## VNi2Si3 in I-42d
DFT (r2SCAN) results
D(E) averaged from about 0.4 eV below to about 0.4 eV above E_F: 0.433 states/eV per atom
spin polarisation in the vicinity of the Fermi level: 58.77 %
maximum local spin moment: 0.900 Bohr magnetons
configurational energy (P-4m2 ordering taken as zero): -9.414 meV/atom

## Ta5VPt2 in P-4m2, spins ferromagnetic
WC results
remark: doubtful: it includes the strain energy of another functional's geometry
heat of formation: -0.39 eV per atom